- a regular Zr-O bond near the interface of orthorhombic Hf0.5Zr0.5O2(100) on amorphous SiO2, 0.6 Å into the orthorhombic Hf0.5Zr0.5O2 from interface 1, total charge 0, reaction: Zr-O + H2O → Zr-OH + H-O: HISS (remark: one path at one site in one model; not checked against measurements) energy of the initial state relative to the neutral site alone and H2O in the gas 0.03 eV, energy of the final state relative to the neutral site alone and H2O in the gas -0.44 eV
- V_O near the nitrided SiO2/polar-face 4H-SiC interface, 2.1 Å into the amorphous SiO2 from interface 1, the Si face, (0001), of 4H-SiC against nitrided SiO2, total charge 0, reaction: Si-Si + H2O → Si-OH + H-Si: r2SCAN+rVV10 (remark: one path at one site in one model; not checked against measurements) energy of the initial state relative to the neutral site alone and H2O in the gas -0.74 eV, energy of the transition state relative to the neutral site alone and H2O in the gas 0.01 eV, energy of the final state relative to the neutral site alone and H2O in the gas -2.59 eV